First-principles data

Within r²SCAN+rVV10, the ligand transfer F* + SiCl4 → Cl* + SiFCl3, which hands Cl to a top Zr atom (originally bonded to 6 F) on β-phase ZrF₄(100) (1.54 nm² slab cell) is found to have a Cl-Zr separation at the saddle point (bond formed in the reaction) of 2.65 Å, a Si-F separation at the saddle point (bond formed in the reaction) of 1.83 Å, an interatomic Si-Cl distance in the activated complex (bond cleaved by the reaction) of 2.37 Å and a ν_imag of the transition state (lower bound) of 60 1/cm.